Simulation summary

* ordered InAs0.4Sb0.6 [R3m]: r2SCAN+SOC formation enthalpy -0.28 eV atom⁻¹
* YCuSe2 [C2/m]: AK13 (remark: doubtful) conduction-band effective mass 1.16 mₑ